First-principles data

We ran DFT (r2SCAN) on Zr4SiTe2 (I4/mcm) and found that its shortest Si–Si bond length is 2.61 Å, its minimum zirconium–silicon bond distance d_min is 2.73 Å and its minimum zirconium–tellurium bond distance d_min is 3.02 Å.